Computed values

Q: What does r2SCAN give for the 11 non-hydroxyl O atoms (those within 4 Å of the defect) at interstitial H (charge +1; as a hydroxyl; nearest metals Zn at 2.4 Å, Zn at 2.4 Å, In at 2.5 Å, In at 2.6 Å and In at 2.7 Å) in amorphous InGaZnO_x (In/Ga/Zn molar ratio 2/1/3) (remark: not checked against measurements; a learned potential made the glass; without the cell's charged background, about 0.2 eV higher per unit of positive charge)?
A: The average initial-state O 1s core-level binding energy shift relative to the same atoms in the defect-free structure is 0.13 eV.

Task: estimate the optB88-vdW//rev-vdW-DF2 result for the reaction Ru(cymene)(chd)* → Ru(cyclo[C(CH(CH3)2)CHCHC(CH2)CHCH])(chd)* + H* on Ru(0001) precovered with 7.5 O per nm² (1.59 nm² cell, chd: 1,3-cyclohexadiene, cymene: p-cymene) (remark: the same calculation in rev-vdW-DF2 missed its lab check on clean surfaces' barriers; it binds differently on the clean surface).
Answer: transition-state destabilization relative to the clean surface, both energies referenced to the gas (positive = less stable) 0.57 eV

Q: What does r2SCAN give for an In atom (bonded to 5 O; to 4 O without the defect; 3.93 Å from the defect) at interstitial H (charge -1; as H on metal; nearest metals In at 1.8 Å, In at 2.0 Å, Ga at 3.1 Å, Ga at 3.5 Å and Ga at 3.7 Å) in amorphous In-Ga oxide (In:Ga = 1:1) (remark: not checked against measurements; a learned potential made the glass; usually not the lowest form at this charge; without the cell's charged background, about 0.2 eV higher per unit of positive charge; with the core hole its sign may differ)?
A: The initial-state In 1s core-level binding energy shift relative to the In average in the defect-free film is -0.14 eV and the initial-state In 1s core-level shift (CLS) from the same atom's binding energy in the pristine structure is -0.21 eV.

Q: What does PBEsol give for the band of the torsion of OH2 bonded to La (mixed with the torsion of OH bonded to Si; one mode per cell) at the reacting site before the step La-O-H* + HfCl4 → La-O-HfCl3* + HCl (earlier: LaCp3 binds at O-H and loses Cp as CpH, then H2O replaces the grafted group's Cp with OH, releasing CpH (twice)) on hydroxylated α-cristobalite SiO<sub>2</sub>(101) (single silanols, 4.9 OH/nm²) (in-plane cell area of 1.6 nm²) (remark: not checked against measurements; other bonds also changed, which the equation doesn't show; less sure, as it couples to atoms that were held)?
A: The IR intensity per cell from the dynamic dipole normal to the surface is 0.9 km/mol.

Task: estimate the RPBE//rev-vdW-DF2 result for the reaction Ir(acac)(CO)<sub>2</sub>* → Ir(CH<sub>3</sub>C(O)CC(CH<sub>3</sub>)O)(CO)<sub>2</sub>* + H* on Ir(211) precovered with 4.4 Al per nm² (1.82 nm² cell, acac: acetylacetonate) (remark: only an estimate, as no saddle converged).
Answer: transition-state energy referenced to the vapor-phase reactant -0.82 eV and transition-state destabilization relative to the clean surface, both energies referenced to the gas (positive = less stable) 0.22 eV

Q: What does BEEF-vdW on rescaled rev-vdW-DF2 geometries give for outward diffusion of N at the Al/Ru-terminated RuAl(110) surface (1.3 N atoms/nm², from its most stable site up to 2.15 Å deep to that on the surface) (remark: not checked against measurements)?
A: The E<sub>a</sub> (overall, without ZPE) is 0.22 eV.

Task: estimate the HSE06 on r2SCAN geometries result for an O atom (bonded to 3 Zn; to 4 Zn without the defect; 3.32 Å from the defect) at interstitial H (charge -1; as H on metal; nearest metals Zn at 1.7 Å, Zn at 1.7 Å, Ga at 2.9 Å, Zn at 3.2 Å and Zn at 3.2 Å) in amorphous Ga-Zn oxide (Ga:Zn = 1:5) (remark: such values missed their lab check; a learned potential made the glass; usually not the lowest form at this charge).
Answer: ¹⁷O quadrupolar coupling constant C_Q 4.25 MHz

Q: What does HSE06 + one-dimensional multiphonon theory give for As on O's site in monoclinic ZrO2 (P21/c) (on the O site with 4 Zr neighbours at a mean 2.21 Å, net spin 1 μB at charge +4 and 0 μB at charge +3) (remark: it has rearranged away from the named sites; one charge is never the lowest (negative U); the host also self-traps holes; the repulsion is overstated; depends on where the coupling is taken; such values missed their lab check badly, and real capture can be far faster)?
A: The direct multiphonon hole capture cross-section at 300 K, charge state +3 is 1.6e-23 cm², the direct multiphonon hole capture cross-section at 450 K, charge state +3 is 2.7e-22 cm², the C<sub>p</sub> (300 K, direct multiphonon capture, defect charge q = +3 before capture) is 9.9e-17 cm³/s and the activation energy of the hole capture cross section near 300 K for charge state +3 is 0.19 eV.

Q: What does r2SCAN give for C_B-doped cubic BN (F-43m) at 6.25% B-site occupancy (5.3×10^21 cm^-3) (ordered doping, neutral 3m-symmetry centers, lattice parameters constrained to undoped r2SCAN values, excluding spin-orbit coupling) (remark: not checked against measurements; the valence band edge is ill-defined)?
A: The calculated centroid of the majority-spin C p-derived in-gap level, measured from the valence band maximum is 3.44 eV, the calculated E<sub>min</sub> − E<sub>VBM</sub> of the majority-spin C p in-gap band is 2.98 eV, the calculated maximum energy of the majority-spin C p-derived gap states above the VBM is 3.64 eV, the majority-spin C p gap-state occupancy is 100 % and the C character of the majority-spin C p level in the band gap is 45 %.

Task: estimate the HSE06 result for an O vacancy in amorphous In-Sc oxide (In:Sc = 5:1) (mean over sites) (remark: a learned potential made the glass; probably too shallow; leaves out levels buried in the valence band, so may be too shallow).
Answer: E<sub>KS</sub> − E<sub>CBM</sub> for the filled defect level, q = 0 -1.14 eV

Q: What does HISS give for near-interface C_Si in SiO<sub>2</sub>/4H-SiC (polar faces) (4H-SiC(000-1)/a-SiO<sub>2</sub>, C face, interface 2, 1.3 Å into a-SiO<sub>2</sub>, site coordinated by 4 O) (remark: one site in one model; the same calculation in HSE06 missed its lab check)?
A: The effective correlation energy U_eff at charge state +1 is -0.25 eV.

Task: estimate the r2SCAN+rVV10 with HSE06 band edges result for Sr incorporated on the Ge sublattice in cristobalite-like germanium(IV) selenide (I-42d).
Answer: (0/2-) CTL above the VBM 1.28 eV and (0/2-) CTL below the CBM 1.09 eV

Task: estimate the r2SCAN result for the O-vacancy pair (O<sub>Se</sub>–V<sub>Se</sub>) in 2H-tungsten(IV) selenide (P6<sub>3</sub>/mmc) (2H polytype, at the measured lattice, charge -1, Cs but nearly C3v symmetry, local vibrational mode: the 2nd highest of 3).
Answer: fraction of the mode's kinetic energy localized on the defect's O atom 0.95, squared amplitude of the normalized mass-weighted eigenvector on a W atom 2.04 Å from the defect O 0.02, squared amplitude of the normalized mass-weighted eigenvector on a W atom 2.05 Å from the defect O 0.02 and polar angle θ of the displacement relative to c (defect O) 86 degrees

Task: estimate the DD-r2SCAN result for Bi incorporated on the Al sublattice in corundum (aluminium oxide) (N↑ − N↓ equivalent to 0 μB at q = 0 and 1 μB at q = -1) (remark: such values missed their lab check).
Answer: E(q = 0, R<sub>eq</sub> of q = -1) − E(q = 0, R<sub>eq</sub> of q = 0) 1.64 eV, Huang–Rhys factor for lattice relaxation after the charge-state change -1 → 0, evaluated in charge state 0 47, ħΩ (charge 0, 0/-1 configuration coordinate) 29 meV, E(q = -1, R<sub>eq</sub> of q = 0) − E(q = -1, R<sub>eq</sub> of q = -1) 1.73 eV, Huang–Rhys factor for lattice relaxation after the charge-state change 0 → -1, evaluated in charge state -1 56 and ħΩ (charge -1, 0/-1 configuration coordinate) 26 meV

Task: estimate the r2SCAN ΔSCF on r2SCAN+rVV10 geometries result for a Zn atom (in C2H5Zn; bonded to C, and to 3 Ni of the surface) of the adsorbed product of the step ZnEt2 → ZnEt* + Et* on clean Ni(111) (adsorbate coverage of 1.20 per nm²) (remark: not checked against measurements; the product may have lower forms).
Answer: work-function-corrected Zn 2p3/2 core-level shift relative to Zn bonded to 2 C in gaseous ZnEt2 (adsorbate-free surface Φ added) -2.51 eV, initial-state part of the Zn 2p3/2 shift (relative to Zn bonded to 2 C in gaseous ZnEt2, after adding the adsorbate-free surface's work function) 0.62 eV and final-state (screening) part of the Zn 2p3/2 shift (relative to Zn bonded to 2 C in gaseous ZnEt2, after adding the adsorbate-free surface's work function) -3.13 eV

Task: estimate the r2SCAN result for Cd on Si's site in IrSi (Pnma).
Answer: Cd Bader charge 0.46 e, local magnetic moment on Cd 0 μ_B, relaxation volume 7.8 Å^3, d<sub>min</sub>(Cd-Ir) 2.66 angstrom and d<sub>min</sub>(Cd-Si) 2.76 angstrom

Q: What does HSE06 on r2SCAN geometries give for an In atom (bonded to 6 O; 2.83 Å from the defect) at interstitial H (charge -1; as a hydroxyl; nearest metals Zn at 2.6 Å, In at 2.7 Å, Ga at 2.8 Å, Zn at 2.8 Å and In at 2.8 Å) in amorphous InGaZnO_x (In/Ga/Zn molar ratio 5/1/6) (remark: such values missed their lab check, which had only other elements; a learned potential made the glass; it may ionize in a larger cell; metals trap two of the electrons, and in HSE06 such forms are almost never as stable as charge +1)?
A: The quadrupole coupling constant C_Q of ¹¹⁵In is 216 MHz.

Task: estimate the ωB97X-D3(BJ) result for the gas-phase oxidative addition RhCp(CO) + PH3 → RhH(PH2)Cp(CO).
Answer: partial charge on the product's rhodium atom (Hirshfeld scheme) 0.28 e

Q: What does HSE06 on r2SCAN+rVV10 geometries give for a 4-layer stack of GaS in AbbA BccB CaaC BccB stacking (sites lettered from the bottom, anions in capitals) (remark: not checked against measurements)?
A: The calculated energy band gap is 2.56 eV.

Task: estimate the ωB97M-V/SMD//B3LYP-D4 result for the oxidation by aqueous H<sub>2</sub>O<sub>2</sub> plus HCl of the Si-Si back bond of Si(OH)-Si at a corner of an H-capped Si10 cluster ((111) model) (3 more explicit waters, c(etchant) = 1 mol/L, etchant preassembled, oxidation in multiple steps) (remark: this method missed its lab check).
Answer: Gibbs free energy of activation ΔG‡ at 25 °C for the greatest climb from the reactants or any previously reached minimum 113.0 kJ/mol and log10 of the reaction rate per bond in 1/s from the Eyring equation at 25 °C with the preassociated etchant complex at 1 M -7.0

Q: What does HSE06 give for the Zn-vacancy pair (Zn<sub>Ga</sub>–V<sub>Ga</sub>) in indium gallium zinc oxide (InGaZnO<sub>4</sub>) (P2/m) (ordered cation arrangement, net magnetization 3 μB (q = +1), 2 μB (q = 0), local-minimum rather than ground-state structure for q = +1) (remark: the same atoms are lower as another defect)?
A: The configuration-coordinate difference ΔQ between the q = +1 and q = 0 equilibrium geometries is 2.77 amu^½ Å and the largest single-atom relaxation between charge states +1 and 0 is 0.19 angstrom.

Task: estimate the r2SCAN+rVV10 result for the Pt(111)/wz-Al<sub>0.67</sub>Sc<sub>0.33</sub>N(0001)/Pt(111) heterostructure under short-circuit conditions (film 8 cation layers thick, zigzag-chain ordering of the rarer cation, fcc Pt coherently strained to the film, abrupt monodomain model, top electrode's interface-facing metal layer fully substituted by Al, P pointing away from the bottom interface) (remark: not checked against measurements; an electrode reconstructed).
Answer: normalized out-of-plane polarization P/P<sub>bulk</sub> in the middle of the film 98 %

Task: estimate the HISS result for O vacancy with added H near the amorphous La<sub>2</sub>O<sub>3</sub>/amorphous SiO<sub>2</sub> interface (0.5 Å into the a-La<sub>2</sub>O<sub>3</sub> from interface 1) (remark: one site in one model; shallow levels aren't counted; the passivant doesn't stay bonded at the defect; a nearby site is lower; a lower state of another sort isn't counted; includes a wider rearrangement of the stack).
Answer: thermodynamically stable charge state with E<sub>F</sub> at the valence band maximum of amorphous La<sub>2</sub>O<sub>3</sub> 3 e and thermodynamically stable charge state for E<sub>F</sub> at the a-La<sub>2</sub>O<sub>3</sub> CBM -1 e

Task: estimate the r2SCAN+rVV10//rev-vdW-DF2 result for MoO<sub>2</sub>Cl<sub>2</sub>(a) → MoO<sub>2</sub>Cl(a) + Cl(a) on Si-terminated Mo<sub>3</sub>Si(110) predosed to a coverage of 17.7 Mo atoms/nm² (in-plane cell area 1.35 nm²) (remark: the same calculation in rev-vdW-DF2 missed its lab check on clean surfaces' barriers; an adsorbed state may be short-lived; it may split as it lands).
Answer: barrier height from the adsorbed reactant to the transition state 0.06 eV

Task: estimate the r2SCAN on r2SCAN+rVV10 geometries result for a surface Rh atom (bonded to 9 Rh, and to Ru of the adsorbate; level with the adsorbate-free surface's top heavy atom; one of 3 alike) beside reacted RuCp2 (split into C5H5Ru (on Rh) and C5H5 (on Rh)) on bare Rh(111) (coverage 1.01 per nm²) (remark: other products may be lower).
Answer: ground-state q<sub>Bader</sub>(Rh) -0.09 e, final-state Bader charge of Rh, including the core-hole charge -0.21 e and peak-to-peak variation of the initial-state rhodium 3d5/2 shift among like atoms 0.08 eV

Q: What does r2SCAN give for the 12 O atoms (those within 4 Å of the defect) at an O vacancy (charge +2; the missing O was bonded to 3 In and 1 Zn; nearest metals In at 2.2 Å, Zn at 2.2 Å, In at 2.5 Å, In at 2.5 Å and Zn at 3.2 Å) in amorphous In-Zn mixed oxide with a molar In-to-Zn ratio of 1:2 (remark: not checked against measurements; a learned potential made the glass; includes a lasting rearrangement of the glass; without the cell's charged background, about 0.2 eV higher per unit of positive charge)?
A: The average initial-state O 1s core-level binding energy shift relative to the same atoms in the defect-free structure is 0.28 eV.

Task: estimate the r2SCAN ΔSCF on r2SCAN+rVV10 geometries result for a C atom (in C3H7O; bonded to H, O and 2 C) of the adsorbed product of the step Ti(OiPr)4 → Ti(OiPr)3* + OiPr* on bare wurtzite ZnO(10-10) (coverage 0.75 per nm²) (remark: not checked against measurements; the product may have lower forms).
Answer: core-level C 1s binding-energy shift (relative to C bonded to H, O and 2 C in gaseous Ti(OiPr)4) -0.85 eV, initial-state part of the C 1s shift (relative to C bonded to H, O and 2 C in gaseous Ti(OiPr)4) 0.22 eV and final-state (screening) part of the C 1s shift (relative to C bonded to H, O and 2 C in gaseous Ti(OiPr)4) -1.07 eV

Task: estimate the harmonic transition-state theory on RPBE//rev-vdW-DF2 result for the elementary step CC(O)CHC(CF<sub>2</sub>)O* → CC(O)CHC(CF)O* + F* on the Al/Cu-terminated η2-CuAl(001) surface, with cell axes ordered b < c < a (remark: the surface itself rearranges).
Answer: log10(k<sub>1</sub>/s⁻¹), forward step, T = 200 °C 10.2, log10(k<sub>1</sub>/s⁻¹), forward step, T = 300 °C 10.7, log10(k<sub>1</sub>/s⁻¹), forward step, T = 400 °C 11.0 and log10 of the reverse reaction rate per site in s⁻¹ at unit coverages and 300 °C -2.2

Task: estimate the ωB97M-V/SMD//B3LYP-D4 result for the third transition state in the aqueous cleavage of the Si-Si bond of Si(OH)F-Si on an edge of a ten-atom cage cut from silicon and capped with H, as on a (100) face (a cluster model of silicon) by acid hydrolysis with H3O⁺ (3 further explicit waters, etchant at 1 mol/L, associative path; at this point: Si-Si breaks).
Answer: Wiberg bond index (WBI) for the Si-Si bond to the departing group 0.07, partial charge on the central Si from IAO population analysis 1.57 e and intrinsic atomic orbital (IAO) charge of the departing silicon -0.43 e

Q: What does HSE06 give for O_i near the a-HfO<sub>2</sub>/a-InGaZn<sub>4</sub>O<sub>7</sub> interface (1.6 Å from interface 2 on the amorphous HfO<sub>2</sub> side, 1 O neighbours at q = +2, 1 Hf, 1 In and 2 Zn neighbours at q = -2) (remark: one site in one model; the defect moves or rebonds away from this site; its depth differs with its charge; this method missed its lab check)?
A: The a<sub>iso</sub> (17O, atom with the most spin, q = -1) is -86.6 MHz.

Q: What does HSE06+D3(BJ) give for a Mo vacancy near the interface of amorphous SiO2 on monolayer MoS2 (3.1 Å into the monolayer MoS2 from interface 2, at a site bonded to 6 S) (remark: one site in one model; the carrier is trapped on other atoms nearby; this method missed its lab check)?
A: The a<sub>iso</sub> (95Mo, atom with the most spin, q = 0) is 26.2 MHz.

Task: estimate the PBEsol on HSE06 geometries result for the B-Te pair (B<sub>Si</sub>–Te<sub>Si</sub>) in diamond cubic elemental silicon (charge 0, spin 1/2, about Cs symmetry, nucleus: Si with 4 Si at 2.35 to 2.36 Å, 5.78 Å from the atom with the most spin, mean of 4 alike) (remark: the cell is far too small for this state; sensitive to the k-mesh; the isotropic part lacks core polarization).
Answer: isotropic part of the ²⁹Si hyperfine tensor -19.2 MHz and axial spin-dipolar term b of the ²⁹Si A-tensor (A∥ = a<sub>iso</sub> + 2b) -0.23 MHz